LAK on r2SCAN geometries predicts that a Ga atom (bonded to 4 O; 3.70 Å from the defect) at interstitial H (charge +1; as a hydroxyl; nearest metals Zn at 2.4 Å, Zn at 2.4 Å, Zn at 2.4 Å, Ga at 2.4 Å and In at 2.7 Å) in InGaZnO4 (amorphous, low density, 5.53 g/cm³) (remark: such values missed their lab check; a learned potential made the glass) has a C_Q (e²qQ/h) of ⁷¹Ga of 24.6 MHz. LAK on r2SCAN geometries predicts that a Ga atom (bonded to 4 O; 3.96 Å from the defect) at an O vacancy (charge 0; the missing O was bonded to 1 In, 1 Ga and 1 Zn; nearest metals Ga at 1.6 Å, Zn at 1.8 Å, In at 2.0 Å, Zn at 3.4 Å and Ga at 3.5 Å) in a-InGaZnO (In:Ga:Zn = 1:2:1) (remark: such values missed their lab check; a learned potential made the glass) has a C_Q (e²qQ/h) of ⁷¹Ga of -11.1 MHz. r2SCAN meta-GGA gives a Ga atom (bonded to 5 O at 1.86 to 1.97 Å) in amorphous Ga-Zn oxide (Ga:Zn = 2:1) (defect-free, quenched sample 2) (remark: such values missed their lab check; a learned potential made the glass) a C_Q (e²qQ/h) of ⁷¹Ga of 15.1 MHz and an EFG asymmetry parameter η of 0.88. HSE06 on r2SCAN geometries gives a Ga atom (bonded to 4 O; 2.67 Å from the defect) at interstitial H (charge +1; as a hydroxyl; nearest metals Zn at 2.3 Å, Ga at 2.4 Å, Ga at 2.7 Å, Zn at 2.9 Å and Zn at 3.1 Å) in a-InGaZnO (In:Ga:Zn = 1:1:2) (remark: such values missed their lab check; a learned potential made the glass; includes a lasting rearrangement of the glass) a C_Q (e²qQ/h) of ⁷¹Ga of 17.3 MHz. LAK on r2SCAN geometries gives a Ga atom (bonded to 4 O; 3.24 Å from the defect) at interstitial H (charge -1; as H on metal; nearest metals In at 1.7 Å, In at 2.0 Å, Ga at 3.2 Å, Ga at 3.5 Å and In at 3.5 Å) in amorphous InGaO_x (In/Ga = 1/1) (remark: such values missed their lab check; a learned potential made the glass; usually not the lowest form at this charge; includes a lasting rearrangement of the glass) a C_Q (e²qQ/h) of ⁷¹Ga of -9.4 MHz. LAK on r2SCAN geometries predicts that a Ga atom (bonded to 4 O; to 5 O without the defect; 2.07 Å from the defect) at an O vacancy (charge +2; the missing O was bonded to 3 In and 1 Ga; nearest metals Ga at 2.1 Å, In at 2.4 Å, In at 2.6 Å, Ga at 3.2 Å and In at 3.3 Å) in amorphous InGaO_x (In/Ga = 2/1) (remark: such values missed their lab check; a learned potential made the glass) has a C_Q (e²qQ/h) of ⁷¹Ga of -12.5 MHz. r2SCAN meta-GGA gives a Ga atom (bonded to 4 O at 1.82 to 1.93 Å) in a-InGaZnO (In:Ga:Zn = 1:4:1) (pristine, quenched model 1) (remark: such values missed their lab check; a learned potential made the glass) a C_Q (e²qQ/h) of ⁷¹Ga of 10.2 MHz and an EFG asymmetry parameter η of 0.72. LAK on r2SCAN geometries predicts that a Ga atom (bonded to 5 O; to 4 O without the defect; 3.55 Å from the defect) at an O vacancy holding one H (charge -1; as H on metal; the missing O was bonded to 3 Ga; nearest metals Ga at 1.3 Å, Ga at 1.6 Å, Ga at 2.6 Å, Ga at 3.5 Å and Ga at 3.5 Å) in Ga2O3 (amorphous) (remark: such values missed their lab check; a learned potential made the glass; metals trap two of the electrons, and in HSE06 such forms are almost never as stable as charge +1) has a C_Q (e²qQ/h) of ⁷¹Ga of 31.6 MHz. HSE06 on r2SCAN geometries gives a Ga atom (bonded to 4 O; 2.65 Å from the defect) at interstitial H (charge -1; as a hydroxyl; nearest metals Zn at 2.2 Å, In at 2.5 Å, In at 2.6 Å, Ga at 2.7 Å and Zn at 2.7 Å) in a-InGaZnO (In:Ga:Zn = 2:2:1) (remark: such values missed their lab check; a learned potential made the glass; metals trap two of the electrons, and in HSE06 such forms are almost never as stable as charge +1; includes a lasting rearrangement of the glass) a C_Q (e²qQ/h) of ⁷¹Ga of 14.8 MHz. r2SCAN meta-GGA gives a Ga atom (bonded to 6 O; to 5 O without the defect; 2.44 Å from the defect) at interstitial H (charge -1; as a hydroxyl; nearest metals Ga at 2.3 Å, Ga at 2.4 Å, Ga at 2.5 Å, In at 2.5 Å and In at 2.8 Å) in amorphous In-Ga-Zn oxide (In:Ga:Zn = 2:3:1) (remark: such values missed their lab check; a learned potential made the glass; it may ionize in a larger cell; metals trap two of the electrons, and in HSE06 such forms are almost never as stable as charge +1) a C_Q (e²qQ/h) of ⁷¹Ga of 12.6 MHz and an EFG asymmetry parameter η of 0.51. LAK on r2SCAN geometries gives a Ga atom (bonded to 4 O; to 5 O without the defect; 2.00 Å from the defect) at an O vacancy (charge 0; the missing O was bonded to 1 In and 2 Ga; nearest metals Ga at 1.4 Å, In at 1.9 Å, Ga at 2.0 Å, In at 3.5 Å and In at 3.6 Å) in a-InGaZnO (In:Ga:Zn = 4:1:1) (remark: such values missed their lab check; a learned potential made the glass; the sign means little, as η is near 1) a C_Q (e²qQ/h) of ⁷¹Ga of -21.1 MHz. r2SCAN with semicore states predicts that a Ga atom (bonded to 4 O at 1.81 to 1.88 Å) in amorphous In-Ga-Zn oxide (In:Ga:Zn = 1:3:2) (defect-free, quenched sample 1) (remark: such values missed their lab check; a learned potential made the glass) has a C_Q (e²qQ/h) of ⁷¹Ga of 12.7 MHz. HSE06 on r2SCAN geometries gives a Ga atom (bonded to 4 O at 1.81 to 1.90 Å) (the lower in coupling of 2 such) in amorphous InGaO_x (In/Ga = 1/2) (pristine, quenched model 1) (remark: such values missed their lab check; a learned potential made the glass; the sign means little, as η is near 1) a C_Q (e²qQ/h) of ⁷¹Ga of -16.4 MHz. r2SCAN meta-GGA predicts that a Ga atom (bonded to 5 O; 3.92 Å from the defect) at interstitial H (charge -1; as H on metal; nearest metals Ga at 1.6 Å, Ga at 2.0 Å, Ga at 2.4 Å, In at 3.1 Å and Ga at 3.2 Å) in amorphous InGaO_x (In/Ga = 1/5) (remark: such values missed their lab check; a learned potential made the glass; usually not the lowest form at this charge) has a C_Q (e²qQ/h) of ⁷¹Ga of -23.9 MHz and an EFG asymmetry parameter η of 0.12. r2SCAN meta-GGA predicts that a Ga atom (neighbours O at 1.85, 1.88 and 1.92 Å; H at 1.56 Å; nearest metal Zn at 2.88 Å; 1.56 Å from the defect) at interstitial H (charge -1; as H on metal; nearest metals Ga at 1.6 Å, Zn at 2.1 Å, In at 2.7 Å, Zn at 3.2 Å and Ga at 3.3 Å) in a-InGaZnO (In:Ga:Zn = 1:3:6) (remark: such values missed their lab check; a learned potential made the glass; usually not the lowest form at this charge; includes a lasting rearrangement of the glass) has a C_Q (e²qQ/h) of ⁷¹Ga of -23.1 MHz and an EFG asymmetry parameter η of 0.26. HSE06 on r2SCAN geometries gives a Ga atom (bonded to 4 O; to 5 O without the defect; 2.52 Å from the defect) at an O vacancy (charge +2; the missing O was bonded to 1 In, 1 Ga and 2 Zn; nearest metals Zn at 2.1 Å, Zn at 2.2 Å, In at 2.4 Å, Ga at 2.5 Å and In at 3.0 Å) in a-InGaZnO (In:Ga:Zn = 2:1:3) (remark: such values missed their lab check; a learned potential made the glass) a C_Q (e²qQ/h) of ⁷¹Ga of -32.2 MHz. LAK on r2SCAN geometries gives a Ga atom (bonded to 4 O; 3.88 Å from the defect) at an O vacancy (charge +2; the missing O was bonded to 3 In and 1 Ga; nearest metals Ga at 2.2 Å, In at 2.3 Å, In at 2.4 Å, In at 2.5 Å and Zn at 3.2 Å) in a-InGaZnO (In:Ga:Zn = 3:1:2) (remark: such values missed their lab check; a learned potential made the glass) a C_Q (e²qQ/h) of ⁷¹Ga of 22.4 MHz. r2SCAN meta-GGA predicts that a Ga atom (bonded to 5 O; to 6 O without the defect; 2.34 Å from the defect) at an O vacancy holding one H (charge -1; as H on metal; the missing O was bonded to 2 In and 2 Ga; nearest metals In at 2.0 Å, In at 2.3 Å, Ga at 2.3 Å, Ga at 2.3 Å and In at 2.9 Å) in a-InGaZnO (In:Ga:Zn = 3:2:1) (remark: such values missed their lab check; a learned potential made the glass; it may ionize in a larger cell; metals trap two of the electrons, and in HSE06 such forms are almost never as stable as charge +1) has a C_Q (e²qQ/h) of ⁷¹Ga of -8.6 MHz and an EFG asymmetry parameter η of 0.65.